Task: estimate the HSE06 result for TaNa$_{2}$FrSe$_{4}$ (I$\bar{4}$2m, No. 121).
Answer: calculated band gap 2.92 eV

Q: What does r²SCAN+rVV10 give for Bi$_{2}$GaY$_{5}$ (Pnma, No. 62)?
A: The E$_{form}$ is -0.83 eV atom⁻¹.

Q: What does r²SCAN+rVV10 give for U$_{2}$NaRb$_{3}$S$_{6}$ (C2/m, No. 12)?
A: The U local moment is 1.95 μB.

Task: estimate the r²SCAN shifted to the HSE06 gap result for Na4LiReO6 (C2/m).
Answer: energy at which direct absorption first reaches 1 per micrometre 3.86 eV, calculated onset–gap separation (E$_{onset}$ − E$_{gap}$) 0.27 eV, energy at which direct absorption first reaches 10 per micrometre 4.20 eV, direct-transition absorption coefficient α(589 nm) 0.00 per μm and η$_{max}$ of an ideal 0.5 μm thick solar cell (direct transitions only) 0.2 %